AlN, complex of carbon substituting for nitrogen and carbon substituting for nitrogen, charge +1, spin 1/2, about Cs symmetry, nucleus: N with 4 Al at 1.86 to 1.90 Å, 3.16 Å from the atom with the most spin, mean of 2 alike; PBEsol on HSE06 geometries (remark: this charge is never the stable one); isotropic hyperfine parameter A_iso of ¹⁴N: 4.20 MHz; dipolar hyperfine coupling T of ¹⁴N (A∥ = A_iso + 2T): 1.43 MHz; ¹⁴N NQCC: -0.32 MHz; Voronoi atomic spin population ρ: 0.027 electrons